Computed values

Compound & Space group & Functional & Shear modulus G [GPa] & E-modulus [GPa] \\
\hline
Sc2CF2 & C2/m & r2SCAN & 27 & 72 \\
YSbSe3 & Pnma & r2SCAN & 18 & 47 \\
V11Ti2Ga11O48 & P1 & r2SCAN & 82 & 212 \\
MnW3 & Fm-3m & r²SCAN+rVV10 & 116 & 303 \\
Nb3C2N & P-3m1 & r2SCAN & 190 & 473 \\
ordered IrGa0.75Al0.25 & P4/mmm & r2SCAN & 77 & 210 \\
RaPrCuS3 & Pnma & r²SCAN+rVV10 & 34 & 88 \\
Sc7O2N5 & R-3m & r2SCAN & 152 & 365 \\